According to ωB97X-D3(BJ), gaseous FSO3H⁻ (doublet, in loosely held pieces, anion of: fluorosulfonic acid) has a d(S–F) of 3.616 Å, a smallest S–O separation of 1.466 Å and a smallest O–H separation of 1.547 Å.